Simulation summary

[PBEsol ΔSCF on r²SCAN+rVV10 geometries] pristine am-InGaZnO4 surface, surface Ga atom (bonded to 3 O, and to N of the adsorbate; 1.0 Å below the adsorbate-free surface's top heavy atom) beside reacted Ta(NMe2)5 (split into C8H24N4Ta (on Ga and O) and C2H6N (on Ga)), surface concentration Γ = 0.86 nm⁻² (remark: its lab check passed, but had no case like this; one small patch, and a learned potential made the glass; other products may be lower): core-level Ga 2p3/2 binding-energy shift (relative to the substrate's own line) = 0.37 eV